At the r2SCAN+rVV10 level, CoPd3Te8 (C2/m) shows a real part of the relative permittivity at 633 nm of -13 and an imaginary part of the dielectric function at 633 nm of 24. According to DFT-r2SCAN, La4Ni2Ag3 (P2/m) has a L* (CIELAB colour) of 78, a colour parameter a* of -2, a b* coordinate in CIELAB colour space of 8 and a C* value in CIELAB color space of 8.